Computed values

We ran HSE on nitrogen on the oxygen site near the SiO2/Si3N4 interface (1.4 Å from interface 2 in a-SiO2, coordinated by 2 Si) (remark: one site in one model; shallow levels aren't counted) and found that its stable charge with the Fermi level at the VBM of amorphous Si3N4 is 1 e and its stable charge with the Fermi level at the CBM of amorphous Si3N4 is -1 e.